Simulation summary

Calculations on BaGe2Pd3 (P6/mmm) with r2SCAN meta-GGA yield an average Bader volume of Ba of 25.2 Å3, an average Bader volume of Pd of 20.3 Å3 and an average Bader volume of Ge of 16.6 Å3.
With r2SCAN meta-GGA, we obtain for CaHSbZn (P3m1) an average Bader volume of Ca of 14.7 Å3, an average Bader volume of Zn of 16.3 Å3, an average Bader volume of Sb of 38.0 Å3 and an average Bader volume of H of 9.3 Å3.
With r2SCAN meta-GGA, we obtain for BEuPt4 (P6/mmm) an average Bader volume of Eu of 17.7 Å3, an average Bader volume of Pt of 18.7 Å3 and an average Bader volume of B of 6.2 Å3.
Calculations on FeSc2SiSn (C2/m) with r2SCAN meta-GGA yield an average Bader volume of Sc of 12.1 Å3, an average Bader volume of Fe of 16.5 Å3, an average Bader volume of Sn of 32.7 Å3 and an average Bader volume of Si of 19.8 Å3.
Calculations on Ca2NpO5 (C2/c) with r²SCAN+U yield an average Bader volume of Ca of 12.5 Å3, an average Bader volume of Np of 14.1 Å3 and an average Bader volume of O of 16.2 Å3.
With r2SCAN meta-GGA, we obtain for OZr2 (Pnnm) an average Bader volume of Zr of 18.6 Å3 and an average Bader volume of O of 10.5 Å3.
With r2SCAN meta-GGA, we obtain for AgPd2Pt5 (Pbam) an average Bader volume of Pd of 14.0 Å3, an average Bader volume of Pt of 16.2 Å3 and an average Bader volume of Ag of 13.8 Å3.
Calculations on ordered SrGe0.5Si0.5 (Amm2) with r2SCAN meta-GGA yield an average Bader volume of Sr of 21.5 Å3, an average Bader volume of Ge of 35.3 Å3 and an average Bader volume of Si of 34.7 Å3.
Calculations on CaF6RbTi (Imma) with r²SCAN+U yield an average Bader volume of Rb of 27.2 Å3, an average Bader volume of Ca of 11.9 Å3, an average Bader volume of Ti of 8.3 Å3 and an average Bader volume of F of 15.9 Å3.
Calculations on GaNbO4 (I41md) with r2SCAN meta-GGA yield an average Bader volume of Ga of 7.0 Å3, an average Bader volume of Nb of 8.8 Å3 and an average Bader volume of O of 12.3 Å3.
With r2SCAN meta-GGA, we obtain for Cu3Sn(PO4)4 (Pm) an average Bader volume of Cu of 10.2 Å3, an average Bader volume of Sn of 10.3 Å3, an average Bader volume of P of 2.8 Å3 and an average Bader volume of O of 15.1 Å3.
Calculations on Ca3Ge3O12V2 (P-1) with r²SCAN+U yield an average Bader volume of Ca of 11.2 Å3, an average Bader volume of Ge of 7.9 Å3, an average Bader volume of V of 7.9 Å3 and an average Bader volume of O of 13.5 Å3.
With r2SCAN meta-GGA, we obtain for ScV6Sn4 (R-3m) an average Bader volume of Sc of 12.2 Å3, an average Bader volume of V of 13.1 Å3 and an average Bader volume of Sn of 25.4 Å3.
Calculations on F12Pd3Rb2Zn (C2/m) with r2SCAN meta-GGA yield an average Bader volume of Rb of 30.7 Å3, an average Bader volume of Zn of 8.3 Å3, an average Bader volume of Pd of 13.1 Å3 and an average Bader volume of F of 15.2 Å3.
Calculations on AgCl4CsTl2 (Cmcm) with r²SCAN+rVV10 yield an average Bader volume of Cs of 38.9 Å3, an average Bader volume of Tl of 31.5 Å3, an average Bader volume of Ag of 22.6 Å3 and an average Bader volume of Cl of 33.1 Å3.
Calculations on MnS8Ti4 (C2/m) with r2SCAN meta-GGA yield an average Bader volume of Mn of 11.1 Å3, an average Bader volume of Ti of 9.0 Å3 and an average Bader volume of S of 25.0 Å3.
Calculations on Ni5Pt6 (P1) with r2SCAN meta-GGA yield an average Bader volume of Ni of 10.4 Å3 and an average Bader volume of Pt of 16.1 Å3.
Calculations on Gd2PtRu (P4/mmm) with r2SCAN meta-GGA yield an average Bader volume of Gd of 16.4 Å3, an average Bader volume of Ru of 24.3 Å3 and an average Bader volume of Pt of 26.1 Å3.
Calculations on Ag3ClF5 (C2/m) with r2SCAN meta-GGA yield an average Bader volume of Ag of 15.7 Å3, an average Bader volume of Cl of 24.5 Å3 and an average Bader volume of F of 14.4 Å3.
With r2SCAN meta-GGA, we obtain for Pt2RuSc3 (P-3m1) an average Bader volume of Sc of 10.0 Å3, an average Bader volume of Ru of 22.5 Å3 and an average Bader volume of Pt of 25.2 Å3.
Calculations on Ag3Te4Zr (P-43m) with r²SCAN+rVV10 yield an average Bader volume of Ag of 24.0 Å3, an average Bader volume of Zr of 16.0 Å3 and an average Bader volume of Te of 41.3 Å3.
Calculations on AgSe2Te (P4/mmm) with r²SCAN+rVV10 yield an average Bader volume of Ag of 19.5 Å3, an average Bader volume of Te of 25.0 Å3 and an average Bader volume of Se of 24.6 Å3.
With r²SCAN+rVV10, we obtain for C5H6AgClN2O4 (P-1) an average Bader volume of Ag of 21.0 Å3, an average Bader volume of C of 9.9 Å3, an average Bader volume of O of 16.5 Å3, an average Bader volume of N of 12.6 Å3, an average Bader volume of H of 5.3 Å3 and an average Bader volume of Cl of 5.5 Å3.
Calculations on Bi2Cs3Sc (Ibam) with r²SCAN+rVV10 yield an average Bader volume of Cs of 44.4 Å3, an average Bader volume of Sc of 15.1 Å3 and an average Bader volume of Bi of 66.1 Å3.